a-GaZnO (Ga:Zn = 1:5), 11 O atoms (those within 4 Å of the defect) at an O vacancy (charge +2; the missing O was bonded to 4 Zn; nearest metals Zn at 2.0 Å, Zn at 2.2 Å, Zn at 2.6 Å, Zn at 2.9 Å and Zn at 3.3 Å) by r²SCAN (remark: not checked against measurements; a learned potential made the glass; without the cell's charged background, about 0.2 eV higher per unit of positive charge) → average initial-state O 1s BE shift vs. the same atoms in the defect-free cell 0.36 eV
amorphous Ga-Zn oxide (Ga:Zn = 1:2), 16 O atoms (those within 4 Å of the defect) at an O vacancy with one H 2.1 Å away (charge +1; as H on metal; the missing O was bonded to 3 Ga; the metals nearest to the vacant site are Ga at 1.9 Å, Ga at 2.2 Å, Ga at 2.4 Å, Zn at 2.6 Å and Zn at 2.7 Å) by r²SCAN (remark: not checked against measurements; a learned potential made the glass; without the cell's charged background, about 0.2 eV higher per unit of positive charge) → average initial-state O 1s BE shift vs. the same atoms in the defect-free cell 0.13 eV
a-InGaO (In:Ga = 1:2), 13 O atoms (those within 4 Å of the defect) at an O vacancy (charge +2; the missing O was bonded to 2 Ga; nearest metals Ga at 2.2 Å, Ga at 2.7 Å, Ga at 2.9 Å, In at 3.4 Å and In at 3.5 Å) by r²SCAN (remark: not checked against measurements; a learned potential made the glass; without the cell's charged background, about 0.2 eV higher per unit of positive charge) → average initial-state O 1s BE shift vs. the same atoms in the defect-free cell 0.23 eV